K₂Zn₂Be₂Si₃O₁₁ (Imma) by r²SCAN shifted to the HSE06 gap → E_onset (direct absorption, α = 1/μm) 6.13 eV, calculated energy difference ΔE (absorption onset minus band gap) 0.59 eV, E_onset (direct absorption, α = 10/μm) 6.93 eV, α_direct at λ = 589 nm 0.00 per μm, ideal solar cell efficiency η (thickness L = 0.5 μm, direct absorption) 0.0 %
Ta₃Rh₅ (Cmmm) by r2SCAN → Im ε_inter at ħω = 0.5 eV 54, Im ε_inter at ħω = 0.75 eV 44, Im ε_inter at ħω = 1 eV 41, Im ε_inter at ħω = 1.25 eV 36, Im ε_inter at ħω = 1.5 eV 29, Im ε_inter at ħω = 2 eV 28
AgPb2IBr4 (C2/m) by r²SCAN shifted to the HSE06 gap + SOC → calculated energy difference ΔE (absorption onset minus band gap) 0.10 eV, E_onset (direct absorption, α = 10/μm) 2.87 eV, α_direct at λ = 589 nm 0.00 per μm, ideal solar cell efficiency η (thickness L = 0.5 μm, direct absorption) 10.1 %
Rb₃Ag₂Br₇ (I4/mmm) by r²SCAN+rVV10 → CIELAB lightness L* 30, CIELAB a* 21, CIELAB b* (+ yellow, − blue) 27, C* 34
La₂NiIrB₂N₂ (P4̄m2) by r2SCAN → enthalpy of formation -1.18 eV per atom
V₂Te (P4/nmm) by HSE06 → calculated Eg 0.00 eV
elpasolite Cs₂KCrF₆ by r²SCAN+U shifted to the HSE06 gap → E_onset (direct absorption, α = 10/μm) 8.62 eV, α_direct at λ = 589 nm 0.00 per μm, ideal solar cell efficiency η (thickness L = 0.5 μm, direct absorption) 0.0 %
CrRh₂Ir (P4/mmm) by r2SCAN → elastic tensor component C11 408 GPa, elastic tensor component C12 173 GPa, elastic tensor component C13 174 GPa, elastic tensor component C33 434 GPa, elastic tensor component C44 203 GPa, elastic tensor component C66 205 GPa
Ba₂SrTi₂O₇ (I4/mmm) by r2SCAN → volume 13.9 Å^3/atom
CaLa4Y4 (P-1) by r2SCAN → average Bader charge of Ca 1.00 e, average Bader charge of La -0.10 e, average Bader charge of Y -0.15 e
BaMnH₉ (P6₃/mmc) by r²SCAN shifted to the HSE06 gap → n(E ⊥ c) at 589 nm 1.99, index of refraction for c-polarized light (589 nm) 2.05
Mg₂VIr₃ (Cmmm) by r2SCAN → volume 14.3 Å^3/atom